Calculated properties

Crystal, Space group, Case, Theory, Remark, Isotropic ⁶⁹Ga hyperfine coupling a [MHz], Axial ⁶⁹Ga hyperfine coupling b (A∥ = a + 2b) [MHz]
wurtzite GaN, P63mc, "interstitial Ti, charge +2, spin 1, about C3v symmetry, nucleus: Ga with 4 N at 1.94 to 1.97 Å, 4.08 Å from the atom with the most spin, mean of 3 alike", DD-PBE0 on HSE06 geometries, the isotropic part lacks core polarization, -5.87, -0.39